Q: What does rev-vdW-DF2 give for IBrCl (P2_1/c, #14)?
A: The total magnetic moment per atom is 0.00 μB per atom.

Task: estimate the DFT-PBEsol result for RuTcV2 (Fm-3m, #225).
Answer: E_form -0.31 eV per atom

Q: What does LDA against the same structure give for Fe2P-type Pt2Ge (P-62m) (compare: structure)?
A: The relative energy ΔE_LDA with respect to the trial's reported lower-energy structure is 34 meV atom⁻¹.

Task: estimate the DFT-PBEsol result for AgCsO2 (Cmcm, #63).
Answer: phonon frequency ω of the strongest Raman-active mode with ω > 50 cm⁻¹ 529 1/cm, scattering efficiency S of the strongest band at Raman shifts above 50 cm⁻¹ 875.8 10⁻⁹ per cm and steradian, total Raman dS/dΩ (non-LO modes with ω > 50 cm⁻¹) 2317.5 10⁻⁹ per cm and steradian, area of the most intense Raman band as a percentage of the total spectral area 38 % and ω_max(Γ) without LO-TO splitting 584 1/cm